Simulation summary

Pt2Sc3Si4 (space group #12) by r2SCAN → worst-axis resistivity scaling figure of merit ρ0 × λ 35.7 ×10⁻¹⁶ Ω m²